Task: estimate the PBEsol on r²SCAN geometries result for an extra Ni atom in fluorosilicate glass (SiOF) with 7% F (charge -1, Fermi level at mid-gap, mean over cells' lowest sites) (remark: not checked against measurements; the glass is a bond-switching model).
Answer: E_sol vs. bulk Ni 5.13 eV and E_sol (ref. free Ni atom) -0.33 eV

Q: What does RPBE on r²SCAN geometries give for interstitial Os in NbB2 [P6/mmm] (remark: not checked against measurements; it pushes an atom of B off its site)?
A: The E_sol(Os) vs. bulk Os is 7.20 eV.

Q: What does RPBE on r²SCAN geometries give for In on the Al site (In_Al) in AlV₂C [P6₃/mmc] (remark: not checked against measurements)?
A: The In impurity formation energy, referenced to bulk In and bulk Al is 0.93 eV.

Task: estimate the PBEsol on r²SCAN geometries result for Ca on the Mo site (Ca_Mo) in MoC [P6̄m2] (chemical-potential range limited by precipitation of the pure elements or by vacancies forming spontaneously, without other compounds as competing phases) (remark: not checked against measurements).
Answer: Ca impurity formation energy in the Mo-rich limit, referenced to bulk Ca 5.29 eV and Ca impurity formation energy in the C-rich limit, referenced to bulk Ca 4.84 eV

Task: estimate the PBEsol on r²SCAN geometries result for Ru on the Al site (Ru_Al) in AlIr [Pm3̄m] (remark: not checked against measurements).
Answer: Ru impurity formation energy, referenced to bulk Ru and bulk Al 3.75 eV

Task: estimate the r²SCAN+rVV10 on rescaled r²SCAN geometries result for S trapped at a vacancy of Al in TiAlN2 [I41/amd] (S next to 2 N, one Ti atom moved from its own site to a site of Al, including the vacancy's formation, S taken from H2S with release of H2, removed Al referred to the pure element) (remark: not checked against measurements).
Answer: solution energy E_sol excluding zero-point energy 6.18 eV and energy of dissolution (r2SCAN ZPVE included) 6.12 eV

Task: estimate the optB86b-vdW on r²SCAN geometries result for a substitutional Os impurity (Os_Mo) in Mo [Im3̄m] (remark: not checked against measurements).
Answer: E_sol(Os) vs. bulk Os 0.51 eV

Q: What does r²SCAN+rVV10 give for one H2 molecule in vitreous Ta₃N₅ (lowest-energy interstitial site of one cell, centre 2.58 Å from the nearest pristine host atom, shortest contact with the host H···N 2.45 Å) (remark: not checked against measurements; a learned potential made the glass; for the intact gas, which may also react with the glass)?
A: The ΔE_sol (free gas → dissolved state, negative if exothermic) is 0.12 eV and the zero-point energy correction to the solution energy is 0.11 eV.

Q: What does HSE06 on r²SCAN geometries give for an extra Sn atom in hydrogenated amorphous silicon, with 10% H (charge +2, Fermi level at mid-gap, mean over cells' lowest sites) (remark: not checked against measurements; a learned potential made the glass; the glass settled further in some cells)?
A: The E_sol (ref. free Sn atom) is -1.99 eV.

Task: estimate the r²SCAN+rVV10 on rescaled r²SCAN geometries result for the He interstitial (Heᵢ) in AlTi [P4/mmm] (most stable position, referenced to gas-phase He) (remark: not checked against measurements; run without spin, though r2SCAN would give the crystal moments).
Answer: solution energy E_sol excluding zero-point energy 3.53 eV and energy of dissolution (r2SCAN ZPVE included) 3.64 eV

Task: estimate the DD-PBE0 on r²SCAN geometries result for Ga interstitial in a-La₂Si₂O₇ (charge state q = 0, lowest-energy site per supercell, averaged over supercells) (remark: not checked against measurements; a learned potential made the glass).
Answer: E_sol (ref. free Ga atom) -0.55 eV

Task: estimate the RPBE on rescaled r²SCAN geometries result for C at a vacancy trap on the N sublattice of Ta₅N₆ [P6₃/mcm] (C coordinated by 5 Ta and 1 N, vacancy formation energy included, C referenced to diamond and removed N to elemental N) (remark: not checked against measurements; the real crystal is probably full of vacancies, unlike this ideal one).
Answer: solution energy E_sol excluding zero-point energy 0.55 eV